compound, symmetry, system, functional, remark, result
C10H4Cl2N2S, No. 2, at 6 GPa, LDA, doubtful, conduction-band effective mass 1.40 mₑ
intermetallic VAg3, No. 194, -, SevenNet-0 (machine-learned potential), -, lowest optical-branch frequency at the BZ center (negative for an imaginary mode) 76.02 1/cm
Hf5Si3, P63/mcm, -, mBEEF, -, cell volume per atom 17.9 Å³/atom
cesium palladium hydride (Cs2PdH6), No. 225, -, WC, -, Hill-averaged shear modulus GH 5.86 GPa; Hill-averaged Young's modulus 15.33 GPa; C11 21.59 GPa; C12 9.20 GPa; C44 5.64 GPa
manganese ruthenium gold antimonide (Mn2RuAuSb2), No. 115, "+3% uniaxial strain along [110], other dimensions held", r²SCAN, -, calculated band gap Eg 0.00 eV
Re3ZrS4Te4, R3m, -, r²SCAN, -, cell volume per atom 23.4 Å³/atom
intermetallic NbTiMoCo, No. 99, -, TASK, -, DOS within ~0.2 eV of EF 0.735 states/eV per atom; average vF 2.576 10⁵ m/s
CuNi2In, I-4m2, -, RPA@r2SCAN, -, enthalpy of formation -0.07 eV per atom